Computed values

ordered K0.5Rb0.5BiS2 (C2)
functional: DFT (PBEsol)
compression modulus: 17 GPa

VAl (Cmmm)
functional: r2SCAN-L
ΔE_f: -0.28 eV per atom

Rb2MgH4 (I4/mmm)
functional: DFT (r2SCAN)
theoretical density: 2.723 g/cm3
mean nearest-neighbour (NN) spacing: 2.274 Å
a-axis length: 4.145 Å
unit-cell edge length c: 14.14 Å
avg. NN distance at the Rb site (9 neighbors): 2.934 Å

BaSbAs (P3m1)
functional: DFT (PBEsol)
density of states within about 0.2 eV of the Fermi energy: 0.203 states/eV per atom
Drude ħω_p (rms average over x, y and z): 2.665 eV
in-plane Drude plasma frequency: 3.157 eV
intraband plasma frequency ω_p (E ∥ c): 1.174 eV
direction-averaged resistivity scaling figure of merit (ρ_0λ): 55.47 10⁻¹⁶ Ω m²
ρλ perpendicular to the c-axis: 40.69 10⁻¹⁶ Ω m²

nickel diselenide (NiSe2) (P-3m1), ε_biax = +2.4% in the (0001) plane
functional: r2SCAN+D3(BJ)
density of states within about 0.2 eV of the Fermi energy: 0.454 states/eV per atom
mean Fermi velocity ⟨v_F⟩: 4.909 10⁵ m/s
ΔE vs. the undeformed cell: 12.19 meV atom⁻¹
average in-plane stress (σ_xx + σ_yy)/2 (tensile > 0): 4.378 GPa

ordered Mg0.5Cd0.5Se (P4/mmm)
functional: BEEF-vdW
calculated E_g: 0.00 eV

YRhH6 (R-3m), constrained to the LaRhH6 lattice
functional: DFT (r2SCAN)
mean nearest-neighbour (NN) spacing: 1.756 Å
avg. NN distance at the Y site (12 neighbors): 2.548 Å

BiSAt (P21/m), under uniaxial strain of +3% in the [100] direction
functional: HSE06+D3(BJ)
calculated E_g (direct): 1.950 eV